Calculated properties

crystal	case	functional	remark	result
pristine amorphous InGaZnO4	reaction SiCl4 → SiCl3* + Cl* (dissociative adsorption), simulation cell of area 1.16 nm²	HSE06-D3(BJ)//r²SCAN+rVV10	one patch of a glass that a learned potential made	computed gap of the thin slab with its surface states (before the step) 2.99 eV; highest occupied level of the slab (before the step, relative to vacuum) -8.03 eV; lowest unoccupied level of the slab (before the step, relative to vacuum) -5.04 eV; computed gap of the thin slab with its surface states (with the products adsorbed) 2.82 eV
Cl-covered Si0.5Ge0.5(100) surface (2×1, 1 Cl on each dimer atom)	etch step (*Ge)2SiCl2 + H(g) → (*Ge)SiHCl2 + *Ge• (H• breaking the Si-Ge back bond, from the Si side; once the site has reacted with 1 Cl2), cleaving the 2.43 Å bond of one Si at the site, initially bound to Cl (2.03, 2.09 Å) and Ge (2.37, 2.43 Å), 1.22 nm² slab cell	HSE06-D3(BJ)//r²SCAN+rVV10	includes the strain of a crowded layer; its k-points omit Γ, so the gap may be too wide; one random arrangement of the alloy; the saddle may be that of another motion	computed gap of the thin slab with its surface states (at the transition state) 1.88 eV
Si(110):F (1 F per top Si)	etch step (*Si)(*SiF)2SiF + H(g) → Si-H-Si, with the radical bridging the two atoms whose bond has parted (H• breaking the Si-Si chain bond), in-plane cell area of 1.25 nm²	HSE06-D3(BJ)//r²SCAN+rVV10	its electronic state is in doubt; its k-points omit Γ, so the gap may be too wide	computed gap of the thin slab with its surface states (after the step, with any gaseous product gone) 0.41 eV; highest occupied level of the slab (after the step, with any gaseous product gone, relative to vacuum) -5.31 eV; lowest unoccupied level of the slab (after the step, with any gaseous product gone, relative to vacuum) -4.91 eV
hydroxylated α-cristobalite SiO2(101) (single silanols, 4.9 OH/nm²)	reaction O-GaEt2* + N2H4 → O-GaEt(NHNH2)* + C2H6 (co-reactant's ligand exchange; following O-H* + GaEt3 → O-GaEt2* + C2H6; the grafted Ga is bonded to one O and one OH of the surface), simulation cell of area 1.63 nm²	HSE06-D3(BJ)//r²SCAN+rVV10	-	computed gap of the thin slab with its surface states (before the step) 5.45 eV; highest occupied level of the slab (before the step, relative to vacuum) -6.72 eV; lowest unoccupied level of the slab (before the step, relative to vacuum) -1.28 eV; computed gap of the thin slab with its surface states (after the step, with any gaseous product gone) 5.03 eV; highest occupied level of the slab (after the step, with any gaseous product gone, relative to vacuum) -6.18 eV; lowest unoccupied level of the slab (after the step, with any gaseous product gone, relative to vacuum) -1.15 eV
clean (010)-oriented β-Ga2O3 surface	etch step SF4(g) → F (on 2 Ga) + SF3 (on 1 O) (SF4 breaking its S-F bond), in-plane cell area of 1.37 nm²	HSE06-D3(BJ)//r²SCAN+rVV10	the surface is metastable, as it has a lower form	computed gap of the thin slab with its surface states (before the step) 3.06 eV; highest occupied level of the slab (before the step, relative to vacuum) -7.21 eV; lowest unoccupied level of the slab (before the step, relative to vacuum) -4.16 eV; computed gap of the thin slab with its surface states (with the products adsorbed) 3.08 eV
surface-fluorinated bixbyite-type In2O3(111) with 3.4 F atoms/nm² in bridging positions	etch step *InF + HF(g) → *InF-F + H (on 1 O) (HF splitting its H-F bond), at a site with one In that starts bonded to O at 2.15, O at 2.16, O at 2.20, O at 2.25, O at 2.27 and F at 2.28 Å, 1.78 nm² cell	r²SCAN+rVV10	-	computed gap of the thin slab with its surface states (before the step) 1.73 eV; computed gap of the thin slab with its surface states (with the products adsorbed) 1.76 eV
NH2/NH-terminated β-Si3N4(0001) (6.0 and 6.0 nm⁻², respectively)	reaction N-H* + N-ZnEt* → (N)2Zn* + C2H6 (later ligand exchange; following N-H* + ZnEt2 → N-ZnEt* + C2H6; the grafted Zn is bonded to one N and one NH2 of the surface), simulation cell of area 1.50 nm²	r²SCAN+rVV10	may be largely strain	computed gap of the thin slab with its surface states (after the step, with any gaseous product gone) 3.02 eV
otherwise clean AlN(11-20) surface	reaction H2(g) + Cl* → H* + HCl(g) (exchange with a surface group; the molecule's H atom bonds to the surface group's Cl atom, and the rest of the molecule stays on the surface) at a surface Al atom, an adjacent N capped with H, A_cell = 1.07 nm²	HSE06-D3(BJ)//r²SCAN+rVV10	its k-points omit Γ, so the gap may be too wide	computed gap of the thin slab with its surface states (before the step) 4.35 eV; highest occupied level of the slab (before the step, relative to vacuum) -6.74 eV; lowest unoccupied level of the slab (before the step, relative to vacuum) -2.39 eV; computed gap of the thin slab with its surface states (after the step, with any gaseous product gone) 4.14 eV; highest occupied level of the slab (after the step, with any gaseous product gone, relative to vacuum) -6.25 eV; lowest unoccupied level of the slab (after the step, with any gaseous product gone, relative to vacuum) -2.10 eV
α-Al2O3(0001) bearing 15.3 bridging OH per nm² (hydroxylated)	reaction O-H* + (O)2GaMe* → (O)3Ga* + CH4 (later ligand exchange; following O-H* + GaMe3 → O-GaMe2* + CH4 and then O-H* + O-GaMe2* → (O)2GaMe* + CH4; the grafted Ga is bonded to two O and one OH of the surface), simulation cell of area 1.37 nm²	HSE06-D3(BJ)//r²SCAN+rVV10	-	computed gap of the thin slab with its surface states (before the step) 5.62 eV; highest occupied level of the slab (before the step, relative to vacuum) -6.43 eV; lowest unoccupied level of the slab (before the step, relative to vacuum) -0.81 eV; computed gap of the thin slab with its surface states (at the transition state) 5.61 eV; computed gap of the thin slab with its surface states (after the step, with any gaseous product gone) 5.79 eV; highest occupied level of the slab (after the step, with any gaseous product gone, relative to vacuum) -6.63 eV
GeO2(110) (rutile, P4_2/mnm, clean surface)	etch step Cl2(g) → Cl (on 1 Ge) + Cl (on 1 O) (Cl2 breaking its Cl-Cl bond), in-plane cell area of 1.07 nm²	HSE06-D3(BJ)//r²SCAN+rVV10	sensitive to the slab's thickness	computed gap of the thin slab with its surface states (before the step) 3.49 eV; highest occupied level of the slab (before the step, relative to vacuum) -9.17 eV; lowest unoccupied level of the slab (before the step, relative to vacuum) -5.68 eV; computed gap of the thin slab with its surface states (at the transition state) 2.99 eV; computed gap of the thin slab with its surface states (with the products adsorbed) 3.08 eV
amorphous Si2N2O with NH2, OH and NH surface densities of 1.7, 3.4 and 3.4 nm⁻², respectively	etch step (*N)(*O)2Si(NH2) + HF(g) + HF(g) → (*O)2SiF(NH2) + *NH + HF(g) (HF breaking the Si-N back bond, with a second HF as the proton's relay), Si site with initial bond lengths Si-O 1.63, 1.64 Å and Si-N 1.71, 1.72 Å, breaking the 1.72 Å bond, 1.18 nm² cell	HSE06-D3(BJ)//r²SCAN+rVV10	one patch of a glass that a learned potential made; one site of one small amorphous model; the surface is metastable, as it has a lower form	computed gap of the thin slab with its surface states (before the step) 5.19 eV; highest occupied level of the slab (before the step, relative to vacuum) -6.25 eV; lowest unoccupied level of the slab (before the step, relative to vacuum) -1.06 eV
bare GaN(10-10)	etch step ClF3(g) → ClF (on 1 N) + 2 F (each on 1 Ga) (ClF3 breaking its Cl-F bond), 0.99 nm² cell	HSE06-D3(BJ)//r²SCAN+rVV10	-	computed gap of the thin slab with its surface states (before the step) 2.82 eV; highest occupied level of the slab (before the step, relative to vacuum) -6.32 eV; lowest unoccupied level of the slab (before the step, relative to vacuum) -3.50 eV
clean GaP(001) (2×4) surface reconstructed with mixed dimers	reaction Si2H6(g) → SiH3* + SiH3* (dissociative adsorption; SiH3 goes to the Ga atom and SiH3 to the P atom) at the two atoms of one dimer (bare Ga and bare P), simulation cell of area 2.36 nm²	HSE06-D3(BJ)//r²SCAN+rVV10	its k-points omit Γ, so the gap may be too wide	computed gap of the thin slab with its surface states (before the step) 1.94 eV; highest occupied level of the slab (before the step, relative to vacuum) -5.05 eV; lowest unoccupied level of the slab (before the step, relative to vacuum) -3.12 eV; computed gap of the thin slab with its surface states (at the transition state) 1.54 eV
Ge(110):H (1 H per top Ge)	etch step (*Ge)(*GeH)2GeBr + HF(g) → (*Ge)(*GeH)GeBrF + *GeH2 (HF breaking the Ge-Ge chain bond), in-plane cell area of 1.36 nm²	HSE06-D3(BJ)//r²SCAN+rVV10	its k-points omit Γ, so the gap may be too wide	computed gap of the thin slab with its surface states (before the step) 2.46 eV; highest occupied level of the slab (before the step, relative to vacuum) -5.37 eV; lowest unoccupied level of the slab (before the step, relative to vacuum) -2.92 eV; computed gap of the thin slab with its surface states (at the transition state) 1.85 eV; computed gap of the thin slab with its surface states (with the products adsorbed) 2.19 eV
H-saturated 4H-SiC(0001) surface, one H per top Si	reaction Si-H* + ZnEt2 → Si-ZnEt* + C2H6 (ligand exchange on a hydrogen-ended surface), simulation cell of area 0.98 nm²	HSE06-D3(BJ)//r²SCAN+rVV10	on the hexagonally stacked one of this polytype's two terraces	computed gap of the thin slab with its surface states (before the step) 3.44 eV; highest occupied level of the slab (before the step, relative to vacuum) -6.52 eV; lowest unoccupied level of the slab (before the step, relative to vacuum) -3.07 eV; computed gap of the thin slab with its surface states (at the transition state) 2.57 eV; computed gap of the thin slab with its surface states (after the step, with any gaseous product gone) 3.20 eV; highest occupied level of the slab (after the step, with any gaseous product gone, relative to vacuum) -6.20 eV
clean GaSb(110) surface	etch step Br2(g) → 2 Br (each on 1 Ga) (Br2 breaking its Br-Br bond), in-plane cell area of 1.58 nm²	HSE06-D3(BJ)//r²SCAN+rVV10	its electronic state is in doubt; its k-points omit Γ, so the gap may be too wide	computed gap of the thin slab with its surface states (with the products adsorbed) 0.31 eV